Computed values

HfSnO4 (space group P21212) / r²SCAN / bulk modulus: 190 GPa
scheelite-type LiBiF4 / r²SCAN / bulk modulus: 79 GPa
orthorhombic LiAlSiS4 (space group Pnma) / r²SCAN / bulk modulus: 62 GPa
orthorhombic cobalt oxide (CoO2) (space group Pnnm) / r²SCAN / bulk modulus: 246 GPa
InSnGeAs (space group R3m) / r2SCAN+rVV10 / bulk modulus: 58 GPa
Na2Mg3F8 (space group C2/m) / r2SCAN+rVV10 / bulk modulus: 58 GPa
Ba4LuYGa2O10 (space group P-1) / r²SCAN / bulk modulus: 84 GPa
cubic titanium tin telluride (Ti6SnTe) (space group Pm-3) / r2SCAN+rVV10 / bulk modulus: 117 GPa